Computed values

With HSE, we obtain for substitutional As on the Ga site (As_Ga) in wurtzite GaN in P6_3mc (M_tot = 0 μ_B at q = +2, M_tot = 1 μ_B at q = +1) (remark: one charge is never the lowest (negative U)) a transition level ε(+1/+2) measured from the VBM of 3.01 eV and a transition level ε(+1/+2) measured down from the CBM of 0.21 eV.
With transition-state theory on rev-vdW-DF2//r²SCAN+rVV10, we obtain for the reaction O-H* + MoCl5 → O-MoCl4* + HCl at a full inhibitor layer of ethanol (bound by EtOH + OH* → C2H5O* + H2O; 4.1 per nm²), less one molecule per cell, on a-TiO2 with an OH site density of 4.1 sites/nm² (in-plane cell area 1.46 nm², pressure of the gas 10 Pa) (remark: not checked against measurements; from a constrained structure, not a true saddle; one patch of a glass that a learned potential made; the products lie above the transition state; with estimated vibrations) a log10(k/s⁻¹) from the adsorbed state at 400 °C of 5.1.
With GGA-PBEsol, we obtain for the band of the Si-H stretch of SiH2 bonded to Cl and Si (2 modes per cell) at the reacting site before the step SiH2Cl* → SiH* + HCl(g) (at two bonded surface atoms (Si-SiH2Cl and Si-H)) on otherwise H-covered Si(110) (1.3 nm² cell) (remark: not checked against measurements; rough, from few k-points) an in-plane IR intensity per cell (x + y) of 270 km/mol.
Calculations on the CH3NC(CH3)(O)NCH3* + O* → CH3NC(CH3)(O)NCH2* + OH* step on the (0001) surface of Co with harmonic transition-state theory on rev-vdW-DF2 (remark: this method missed its lab check on barriers) yield a 200 °C forward rate constant per site at unit coverages, log10(k/s⁻¹) of 1.2, a 300 °C forward rate constant per site at unit coverages, log10(k/s⁻¹) of 3.3, a 400 °C forward rate constant per site at unit coverages, log10(k/s⁻¹) of 4.7 and a base-10 logarithm of the per-site reverse rate constant in s⁻¹ at 300 °C and unit coverages of 3.9.
With rev-vdW-DF2, we obtain for SiCl* + H* → HCl* + Si* on NiSi2 (111), Si-terminated surface (remark: this method missed its lab check) an activation barrier with respect to the separately adsorbed reactants of 1.22 eV.
With HSE06 on r²SCAN geometries, we obtain for an O atom (bonded to 2 In and 1 Zn; 2.72 Å from the defect) at an O vacancy (charge +2; the missing O was bonded to 1 In and 2 Zn; nearest metals In at 2.4 Å, Zn at 2.4 Å, Zn at 2.7 Å, In at 3.6 Å and In at 3.7 Å) in non-crystalline In-Zn oxide of metal composition In:Zn = 5:1 (remark: such values missed their lab check; a learned potential made the glass) a nuclear quadrupole coupling constant C_Q of ¹⁷O of 5.22 MHz.
Calculations on HfO2 + 12.5 at.% In + 12.5 at.% Ta (cation basis), orthorhombic Pbca, antipolar (cell and ions relaxed to zero stress, single Hf24In4Ta4O64 SQS cell) with r²SCAN+rVV10 yield an average Bader charge of In of 2.04 e, an average Bader charge of Hf of 2.73 e, an average Bader charge of Ta of 3.04 e and an average Bader charge of O of -1.34 e.
Calculations on the transition state of the gas-phase protolysis Cu(acac)2 + HCl → Cu(acac)Cl + Hacac (doublet path; Hacac: acetylacetone (enol), acac: acetylacetonate) with ωB97X-D3(BJ) yield a forming H–O bond length of 1.01 Å and a Mayer bond order of the incipient H···O bond of 0.79.
With ωB97M-V//ωB97X-D3(BJ), we obtain for gaseous Zr(NH2)(NMe2) (name: amido(dimethylamido)zirconium) (remark: a ground state's spin is unsure; spin-contaminated; not a one-electron transition, so may not be a spectrum's first strong band) a ΔE_relax (cation, neutral geometry → cation geometry) of -0.17 eV.
With scalar-relativistic CCSD(T), we obtain for an isolated pair of neutral B and Ag atoms (lowest electronic state found, classical scattering by the repulsive part of the potential, by centre-of-mass energy) (remark: not checked against measurements) a transport cross section at 100 eV of 2.35 Å², a transport cross section at 300 eV of 1.39 Å², a transport cross section at 1000 eV of 0.643 Å² and a transport cross section at 3000 eV of 0.277 Å².
With r²SCAN+rVV10, we obtain for a single Cu adatom at a close-packed step on Cu(100) with 50% In in the edge row, at every other site (remark: this method missed its lab check on metal adatoms; the added element's arrangement is assumed; one such structure, met by chance) an adsorption energy from the free atom, once it has entered or rearranged the surface of -4.072 eV.
With GGA-PBEsol, we obtain for Cl on Si's site in ZrSi2 in Cmcm (the 4c Si site whose nearest neighbor is Si at 2.39 Å) (remark: not checked against measurements) a formation energy relative to the most stable Cl site in the extreme Zr-rich limit, where a native defect has zero formation energy of 0.03 eV, a formation energy relative to the most stable Cl site in the extreme Si-rich limit, where a native defect has zero formation energy of 0.24 eV and a relative formation energy of Cl (most stable site = 0) at chemical potentials midway between the two limits of 0.03 eV.
Calculations on the reaction MoHCp2* → MoCp2* + H* on Mo(110) with r²SCAN+rVV10//rev-vdW-DF2 (remark: the same calculation in rev-vdW-DF2 missed its lab check) yield an ETS − EIS, with the adsorbed reactant as initial state of 0.11 eV.
Calculations on the gas-phase ligand exchange BCl3 + AlI3 → BCl2I + AlClI2 with r²SCAN-D4//ωB97X-D3(BJ) (remark: not checked against measurements) yield a relative enthalpy ΔH of the singlet TS in step 2 of 2 at 298 K (separated reactants as zero) of -4.1 kJ/mol.
Calculations on the first transition state in the aqueous cleavage of the B-F bond of [B(OH)F2-F]⁻ by acid hydrolysis with H3O⁺ (3 further explicit waters, etchant at 1 mol/L, dissociative path; at this point: B-F breaks and H transfer) with B3LYP-D4/C-PCM yield a B–F(leaving group) distance of 2.143 Å and an unsigned wavenumber of the imaginary mode of 167 1/cm.
With scalar-relativistic MP2, we obtain for a neutral Kr atom interacting with a neutral Ta atom in vacuum (collision: head-on, energy: CM frame, electronic state: lowest found) (remark: not checked against measurements) a minimum interatomic separation R_min in a collision at 300 eV of 0.928 Å and a minimum interatomic separation R_min in a collision at 1000 eV of 0.683 Å.